DFT results

| crystal | space group | functional | electron-phonon coupling λ | expt. |
|---|---|---|---|---|
| NaCl-type ruthenium monohydride | - | linear response in PBEsol | 0.51 | - |
| Ti₂InN MAX phase | - | linear response in PBEsol | 0.40 | - |
| B2 LuMg | Pm-3m | linear response in PBEsol | 0.39 | - |
| HfN | P63/mmc | linear response in PBEsol | 0.35 | - |
| NaPdH₂ | P4/mmm | linear response in PBEsol | 0.29 | - |
| CaIrP | P2₁3 | linear response in PBEsol | 0.27 | - |
| TaNb₂C₃ | P6₃/mmc | linear response in PBEsol | 0.77 | - |
| Ra₇BaPt | I4mm | linear response in PBEsol | 0.13 | - |
| Sr₃Al₂Si₄ | P-3m1 | linear response in PBEsol | 0.63 | - |
| ScZn₂ | P6₃/mmc | linear response in PBEsol | 0.50 | - |
| La3BiN | Pm-3m | linear response in PBEsol | 0.84 | - |
| RaAuH₂ | I4/mcm | linear response in PBEsol | 0.77 | - |
| SrYPt₂As₂ | P6₃/mmc | linear response in PBEsol | 0.48 | - |
| rhombohedral CaC₆ | - | linear response in PBEsol | 0.80 | electron–phonon coupling constant 0.7 (specific heat) |
| lanthanum metal | R-3m | linear response in PBEsol | 1.50 | La (α, P63/mmc): electron–phonon coupling constant 0.76 |
| ThHg₂ | P6₃/mmc | linear response in PBEsol | 0.29 | - |
| FeB-type YNi | - | linear response in PBEsol | 0.44 | - |
| LiCaAl | Imma | linear response in PBEsol | 0.33 | - |
| IrHg₄ | Im-3m | linear response in PBEsol | 0.57 | - |
| LuGa₂ | Imma | linear response in PBEsol | 0.40 | - |
| Zr₂RuCu | Fm-3m | linear response in PBEsol | 0.72 | - |
| LaRh6Si4 | P-6m2 | linear response in PBEsol | 0.22 | - |
| Th₂Al | I4/mcm | linear response in PBEsol | 0.56 | - |
| strontium pernitride | I4/mmm | linear response in PBEsol | 0.31 | - |